α-cristobalite SiO2(101) surface with 4.9 single silanol groups per nm², band of the O-H stretch of weakly hydrogen-bonded OH bonded to Si (the higher in wavenumber of 2 such; one mode per cell) at the reacting site before the step O-HfBr3* + NH3 → O-HfBr2(NH2)* + HBr (earlier: HfBr4 binds at O-H and loses Br as HBr), computational cell 1.6 nm² in area | r2SCAN+rVV10 | average bond length for the stretching mode: 0.963 Å | longitudinal interatomic force constant (Cartesian IFC) of the bond: 49.3 eV/Å² | H···O hydrogen-bond length: 2.47 Å
β-Si3N4(0001) with 6.0 NH2/nm² and 6.0 NH/nm², band of the N-H stretch of weakly hydrogen-bonded NH bonded to Ru and Si (one mode per cell) at the reacting site after the step N-H* + RuCp2 → N-Ru(C5H5)* + CpH, computational cell 1.5 nm² in area | HSE06-D3(BJ) (remark: the product may have lower forms) | average bond length for the stretching mode: 1.008 Å